DFT results

Ir (Fm$\bar{3}$m), substitutional Pd on the Ir site at the 1/2⟨110⟩ edge dislocation, Burgers vector 1/2⟨110⟩, line along ⟨112⟩, glide plane (111), one defect per 9.4 Å of line / DFT-PBEsol / distance from Pd to its nearest atom (at the core) 2.64 Å / Löwdin charge of Pd (at the core) 0.20 e / distance of its best site from the core's centre 3.5 Å / excess Voronoi volume of its best site in the clean core 8.3 %